{"formula": "reaction Rh(EtCp)(chd)(g) + 26 HCOOH(g) → Rh(s) + 39 CO(g) + 43/2 H2(g) + 13 H2O(g)", "case": "chd: 1,3-cyclohexadiene", "xc": "ωB97M(2) with measured sublimation enthalpies", "remark": "the same calculation in ωB97M-V missed its lab check", "ΔH(298 K) of reaction [eV]": 23.88}